Simulation summary

compound; space group; case; method; density of states within about 0.4 eV of the Fermi level [states/eV per atom]
Ca2AuGe2; C2/m; Ta on the Ca site (11-fold site), 1 out of 12; r2SCAN+SOC; 0.276